formula & symmetry & method & average interband ε_2 from 800 to 2500 nm & volume-normalized absorption cross-section of a small spherical particle in water, averaged over λ = 700–1350 nm [μm² per μm³] & volume-normalized absorption cross-section of a small spherical particle in water, averaged over λ = 400–700 nm [μm² per μm³] \\
\hline
Cu7Ge2 & P-62m & r2SCAN & 62.5 & 2.8 & 17.6 \\
Sc2Si3 & P6/mmm & r2SCAN & 28.3 & 5.4 & 11.8 \\
Sr₂Cd₁₇ & R3̄m & r2SCAN & 61.8 & 2.7 & 10.8 \\
Zr₂S & P6₃/mmc & r2SCAN & 19.6 & 4.1 & 16.6 \\
Na₃IrB & P4/nmm & r2SCAN & 13.9 & 9.7 & 65.1 \\
Cu3Al2 & P-3m1 & r2SCAN & 24.5 & 3.8 & 20.5 \\
ScCu₃Al₂ & P3̄m1 & r2SCAN & 46.1 & 4.7 & 18.7 \\
MgIn & P4/mmm & r2SCAN & 16.4 & 3.0 & 5.5 \\
Na₂Mg₂Zn₁₅ & R3̄m & r2SCAN & 71.0 & 2.3 & 8.8 \\
RuVO4 & Cmmm & r2SCAN & 12.6 & 18.8 & 14.4 \\
Ba₅Bi₆O₁₈ & R3 & r2SCAN & 6.1 & 15.2 & 10.1 \\
In₅Ga₂ & Ibam & r2SCAN & 109.7 & 0.9 & 3.7 \\
Sc₂InS₄ & Fd3̄m & r2SCAN & 4.4 & 12.1 & 4.1 \\
SnBi₈Se & Imm2 & r2SCAN+rVV10 & 72.3 & 1.7 & 8.7 \\
ScNi₄In & F4̄3m & r2SCAN & 52.5 & 4.1 & 18.3 \\
Ni2H & Pnnm & r2SCAN & 35.5 & 4.7 & 21.2 \\
Hg2In3 & R-3m & r2SCAN & 28.3 & 1.6 & 9.7 \\
GaAl₆ & Pbcm & r2SCAN & 153.0 & 0.8 & 2.8 \\
PtAuTe4 & P-3m1 & r2SCAN+rVV10 & 76.1 & 2.3 & 16.5 \\
TaVRe2 & Fm-3m & r2SCAN & 68.9 & 3.5 & 10.1 \\
LiAl₅ & Cmcm & r2SCAN & 109.3 & 1.1 & 3.6 \\
Zr9S2 & P21/c & r2SCAN & 50.0 & 4.5 & 13.9 \\
LaTe₃ & Cmcm & r2SCAN & 12.7 & 2.0 & 26.8 \\
Ca2SmRh & P3m1 & r2SCAN & 27.7 & 8.0 & 27.2 \\